First-principles data

Crystal & Symmetry & System & Method & Result \\
\hline
AsAuCs$_{2}$ & Cmcm, orthorhombic & - & HSE & formation enthalpy -0.54 eV atom⁻¹ \\
Al$_{2}$Ga$_{3}$N$_{6}$Sc & R3, rhombohedral & - & r²SCAN50 & calculated widest gap in the density of states around E$_{F}$ 6.906 eV; calculated energy separation between the highest filled and lowest empty states 6.906 eV \\
Hf$_{3}$S$_{5}$Te & P31m, trigonal & sheet, thickness 1 layer & r²SCAN & E$_{vac}$ − E$_{VBM}$ 6.13 eV \\
AgAl$_{6}$Cu$_{3}$ & P3m1, trigonal & Al-site Pb (site 2 of 6), on 1 of 18 sublattice sites & HSE & DOS near E$_{F}$ (about ±0.4 eV) 0.256 states/eV per atom \\